At the DFT (PBEsol) level, intergranular diffusion of F along the Σ9 (221)[1-10] symmetric tilt boundary in fcc Ir (remark: the same calculation in r2SCAN missed its lab check) shows a diffusion barrier of the F_IrV_Ir pair along [1-10] of 1.80 eV, a diffusion barrier of the F_IrV_Ir pair along [11-4] of 2.22 eV, an interstitial F E_m ∥ [1-10] of 0.04 eV and an interstitial F E_m ∥ [11-4] of 3.09 eV.